Calculations on the etch step (*O)3SiF + FNO(g) → (*O)2SiF2 + *ONO (FNO breaking the Si-O back bond) on OH-covered SiO2 (101) surface (α-cristobalite model) with 4.9 (Si-O)3Si-OH groups per nm² (1.63 nm² cell) with transition-state theory on ωB97M-V//r2SCAN+rVV10 with a CCSD(T) cluster correction (remark: r2SCAN+rVV10 missed its lab check on barriers; a lower path may exist) yield a log10 of the rate per vacant site in s⁻¹ for barrier crossing from the gas phase, 1 Torr and 25 °C of -8.4, a log10 of the rate per vacant site in s⁻¹ for barrier crossing from the gas phase, 1 Torr and 250 °C of -4.5, a log10 of the rate per vacant site in s⁻¹ for barrier crossing from the gas phase, 1 Torr and 600 °C of -2.2, a log10 of the first-order rate constant in s⁻¹ for reaction of the adsorbed reactant at 25 °C of -5.0, a log10 of the first-order rate constant in s⁻¹ for reaction of the adsorbed reactant at 250 °C of 1.9 and a log10 of the first-order rate constant in s⁻¹ for reaction of the adsorbed reactant at 600 °C of 5.6. With transition-state theory on rev-vdW-DF2//r2SCAN+rVV10, we obtain for the reaction Si-H* + SiHCl3 → Si-Cl* + SiH2Cl2 (ligand's swap with surface hydrogen) on Si(100)-(2×1), with one H on each dimer atom (1.18 nm² cell) (remark: not checked against measurements) a base-10 logarithm of the forward reaction rate (s⁻¹ per vacant site) for the gaseous reactant at 1 Torr and 100 °C of -14.1, a base-10 logarithm of the forward reaction rate (s⁻¹ per vacant site) for the gaseous reactant at 1 Torr and 200 °C of -10.8, a base-10 logarithm of the forward reaction rate (s⁻¹ per vacant site) for the gaseous reactant at 1 Torr and 300 °C of -8.6, a base-10 logarithm of the forward reaction rate (s⁻¹ per vacant site) for the gaseous reactant at 1 Torr and 400 °C of -7.1, a log10 of the first-order rate constant in s⁻¹ for barrier crossing from the adsorbed state at 100 °C of -6.6 and a log10 of the first-order rate constant in s⁻¹ for barrier crossing from the adsorbed state at 200 °C of -2.5.